Computed values

According to ωB97M-V//r2SCAN+rVV10, the reaction MoO2Cl2 → MoO2Cl* + Cl* at a full inhibitor layer of (dimethylamino)trimethylsilane (bound by SiMe3(NMe2) + F* → C2H6N* + SiC3H9F; 2.5 per nm²), less one molecule per cell, on F-terminated amorphous HfO2 (6.7 F nm⁻²) (supercell area of 1.19 nm²) (remark: not checked against measurements; one patch of a glass that a learned potential made; the slab has a lower form) has a ΔE_TS (vs. separated reactants) of -0.62 eV, a barrier height measured from the adsorbed state of 0.73 eV, an E_TS(inhibited) − E_TS(uninhibited), each at its best site of 0.33 eV and a reaction energy from the separated reactants to the adsorbed products of -1.18 eV.

According to transition-state theory on optB88-vdW//r2SCAN+rVV10, the reaction Si-H* + MoOCl4 → Si-MoOCl3* + HCl on Si(100)-(2×1), with one NH2 and one H on each dimer, and every NH2 on the same side of the row (1.18 nm² cell, gas at 10 Pa) (remark: r2SCAN+rVV10 missed its lab check on sticking probabilities; an electron probably moves on adsorption; with estimated vibrations) has a log₁₀ of the net reaction rate per surface site (s⁻¹) at 150 °C, side reactions ignored of -0.1, a log₁₀ of the net reaction rate per surface site (s⁻¹) at 250 °C, side reactions ignored of 2.0, a log₁₀ of the net reaction rate per surface site (s⁻¹) at 350 °C, side reactions ignored of 1.9 and a log₁₀ of the net reaction rate per surface site (s⁻¹) at 450 °C, side reactions ignored of 1.5.

According to transition-state theory on optB88-vdW//r2SCAN+rVV10, bis(acetylacetonato)dicarbonylruthenium adsorbed on a full inhibitor layer of bis(dimethylamino)dimethylsilane (bound by SiMe2(NMe2)2 → SiC6H17N2* + ½ H2; 1.9 per nm²) on clean (0001) facet of Ru (supercell area 1.57 nm², p_gas = 10 Pa) (remark: not checked against measurements; with estimated vibrations) has a log10 θ_eq of the intact molecule at 250 °C, neglecting reactions of -6.4.

According to transition-state theory on optB88-vdW//r2SCAN+rVV10, Si(NCO)4 adsorbed on a full inhibitor layer of (dimethylamino)trimethylsilane (bound by SiMe3(NMe2) + H* → SiC3H9* + C2H7N; 2.8 per nm²) on amorphous SiO2 with 4.1 OH/nm² (supercell area 1.45 nm², p_gas = 10 Pa) (remark: not checked against measurements; one patch of a glass that a learned potential made; the slab has a lower form; with estimated vibrations) has a log10 θ_eq of the intact molecule at 250 °C, neglecting reactions of -5.3.

According to r2SCAN+rVV10, the reaction Hf(NMe2)4 → C8H23HfN4* + H* (by C-H scission; Hf(NMe2)4 = tetrakis(dimethylamido)hafnium) at a full inhibitor layer of butylsilane (bound by SiH3(nBu) → SiC4H11* + ½ H2; 4.7 per nm²) on clean (110) facet of W (supercell area of 1.48 nm²) has a transition-state C–H distance (reacting atoms) of 1.96 angstrom, a transition-state H–W distance (reacting atoms) of 1.94 angstrom and a transition-state C–W distance (reacting atoms) of 3.83 angstrom.

At the transition-state theory on rev-vdW-DF2//r2SCAN+rVV10 level, the reaction O-H* + Hf(NMe2)4 → O-Hf(NMe2)3* + HNMe2 (Hf(NMe2)4 = tetrakis(dimethylamido)hafnium) at a full inhibitor layer of pyridine (bound by pyridine → pyridine*; 1.9 per nm²) on native-oxide model for ruthenium consisting of a disordered RuO2 layer on Ru(0001) with 3.8 OH per square nanometre (supercell area 1.57 nm², p_gas = 10 Pa) (remark: not checked against measurements; its electronic state is in doubt; one patch of a glass that a learned potential made; the reference layer relaxed to a lower form; with estimated vibrations) shows a log₁₀ of the net reaction rate per surface site (s⁻¹) at 150 °C, side reactions ignored of 4.1, a log₁₀ of the net reaction rate per surface site (s⁻¹) at 250 °C, side reactions ignored of 4.0 and a log₁₀ of the net reaction rate per surface site (s⁻¹) at 350 °C, side reactions ignored of 3.3.

At the ωB97M-V//r2SCAN+rVV10 level, the reaction [C6H6N]* + Ru(tmm)(CO)3 → [C6H6N]Ru(tmm)(CO)2* + CO (Ru(tmm)(CO)3 = tricarbonyl(trimethylenemethane)ruthenium) at a full inhibitor layer of aniline (bound by aniline → C6H6N* + H*; 2.7 per nm²) on bare amorphous Al2O3 (1.11 nm² cell) (remark: not checked against measurements; an unconfirmed saddle; one patch of a glass that a learned potential made) shows a ΔE_TS (vs. separated reactants) of 1.05 eV and a barrier height measured from the adsorbed state of 2.16 eV.

According to transition-state theory on optB88-vdW//r2SCAN+rVV10, the reaction [C11H19O2]* + Ru(tmm)(CO)3 → [C11H19O2]Ru(tmm)(CO)2* + CO (Ru(tmm)(CO)3 = tricarbonyl(trimethylenemethane)ruthenium) at a full inhibitor layer of 2,2,6,6-tetramethyl-3,5-heptanedione (enol) (bound by Hthd → C11H19O2* + ½ H2; 1.7 per nm²) on clean TiN(100) (supercell area 1.78 nm², p_gas = 10 Pa) (remark: not checked against measurements; from a constrained structure, not a true saddle; with estimated vibrations) has a decadic logarithm of the rate coefficient in s⁻¹ for reaction out of the adsorbed state at 250 °C of -31.5.